According to Boltzmann equation in r²SCAN+U, TiMn2O4 (space group P4322, no. 95) (remark: without scattering by spins) has a ratio of maximum to minimum directional lattice thermal conductivity at 300 K from the Boltzmann transport equation with r2SCAN+U of 1.05, a smallest principal value of the lattice thermal conductivity tensor at 300 K from the Boltzmann transport equation with r²SCAN+U of 6.90 W/m·K and a κl,avg at T = 300 K from r²SCAN+U of 7.03 W/m·K.